## orthorhombic SnGeTe3 (Ima2)
LDA results
lowest zone-center optical phonon frequency (negative if imaginary): 41.14 cm⁻¹

## orthorhombic IrNbB3 (Cmcm)
PET-MAD-S 1.6 (machine-learned potential) results
lowest zone-center optical phonon frequency (negative if imaginary): 83.57 cm⁻¹

## monoclinic Au2ThK2Te4 (C2/m)
PBEsol results
lowest zone-center optical phonon frequency (negative if imaginary): 23.19 cm⁻¹

## tetragonal Nb2ScSi2 (P4/mbm)
PBEsol results
lowest zone-center optical phonon frequency (negative if imaginary): 159.4 cm⁻¹

## hexagonal Sn3NiRh2La3 (P-62m)
PET-OMat-S (machine-learned potential) results
lowest zone-center optical phonon frequency (negative if imaginary): 83.17 cm⁻¹

## trigonal Ga2Mo3TiC2 (P3m1)
PET-MAD-S 1.6 (machine-learned potential) results
lowest zone-center optical phonon frequency (negative if imaginary): 75.78 cm⁻¹

## tetragonal Al5CuRh4 (P4/mmm)
PBEsol results
lowest zone-center optical phonon frequency (negative if imaginary): 78.65 cm⁻¹

## chalcopyrite CdSiSb2
PET-OMat-S+D3(BJ) (machine-learned potential) results
lowest zone-center optical phonon frequency (negative if imaginary): 14.93 cm⁻¹

## cubic AlCo2Ru (Fm-3m)
PET-OMat-S (machine-learned potential) results
lowest zone-center optical phonon frequency (negative if imaginary): 194.4 cm⁻¹

## Pd6AuSb2 (C2/m)
PET-OMat-S (machine-learned potential) results
lowest zone-center optical phonon frequency (negative if imaginary): 32.36 cm⁻¹

## trigonal AlGa3P2Sb2 (P3m1)
PBEsol results
lowest zone-center optical phonon frequency (negative if imaginary): 39.45 cm⁻¹

## tetragonal Ga3V5 (I-4m2)
PBEsol results
lowest zone-center optical phonon frequency (negative if imaginary): 116.3 cm⁻¹

## tetragonal InPtY2 (P4/mmm)
PET-OMat-S (machine-learned potential) results
lowest zone-center optical phonon frequency (negative if imaginary): 64.96 cm⁻¹

## CsClF6 (R-3m)
PBEsol results
lowest zone-center optical phonon frequency (negative if imaginary): 34.27 cm⁻¹

## CaYSeS (R3m)
PBEsol results
lowest zone-center optical phonon frequency (negative if imaginary): 157.6 cm⁻¹

## rhombohedral ZnNiBa2 (R3m)
SevenNet-0 (machine-learned potential) results
lowest zone-center optical phonon frequency (negative if imaginary): 48.31 cm⁻¹